Simulation summary

Crystal	Space group	System	Functional	Remark	Result
Ca4Pd2Au	R-3m	neutral antisite Au on the Pd sublattice (Au_Pd), supercell of 28 atoms	OFR2	-	electronic density of states near the Fermi level (within about 0.4 eV) 0.531 states/eV per atom
AgNCO	P21/m	In atom occupying an Ag lattice site (In_Ag), 1 of 8 replaced	MS-PBEl	-	computed maximum gap around the Fermi energy 2.765 eV; computed occupied-unoccupied gap 2.765 eV
PbSnSSe	Cm	P atom occupying a Se lattice site (P_Se) (next to 2 Pb and 3 Sn), 1 of 6 replaced	r2SCAN+rVV10	-	a-axis lattice constant 14.45 Å; cell parameter along the b axis 4.099 Å; lattice constant c 8.704 Å; mean dopant-site bond length (CN = 5) 2.842 Å; relative variation of the volume per atom -1.756 %
CaPuO4(11-20)	R-3m	7.7-Å-thick slab	DFT-PBEsol	-	E_surf 0.88 J m⁻²
MgNi6Ga8	R-3	-	SevenNet-l3i5 (machine-learned potential)	-	lowest optical phonon frequency at Γ (imaginary shown as negative) 58.18 cm^-1
Ag4Cu3Pd3	Cmmm	-	SevenNet-0 (machine-learned potential)	-	mean atomic volume 15.4 A^3/atom
SnTeS4	-	Ta atom occupying a Sn lattice site (Ta_Sn) in a sheet, 1 of 12 replaced	DFT-HSE06	doubtful: it includes the strain energy of another functional's geometry	ΔE_sub -2.24 eV
TiSe2(001)	Fd-3m	10.0-Å-thick slab	r2SCAN+SOC	-	electron affinity χ 5.56 eV
ordered CdSe0.2Te0.8(100)	I-4m2	4.5-Å-thick slab	PBEsol+D3	-	E_vac − E_VBM 5.47 eV
YFBr2	-	neutral Br vacancy (V_Br) in a sheet, supercell of 36 atoms	DFT-HSE06	-	thickness between the outermost atoms 4.241 Å; average displacement of first-nearest-neighbor atoms away from the defect site 0.487 Å; largest displacement of a host atom 0.506 Å
Hf4Zr3N7	C2/m	neutral N vacancy (V_N) (site 4 of 4), 42-atom supercell, referenced to the pure elements	PET-OMAD-S (machine-learned potential)	-	ΔE_f 3.51 eV
TaPtZn2(110)	P4mm	8.0-Å-thick slab	DFT-r2SCAN	-	E_surf 1.87 J m⁻²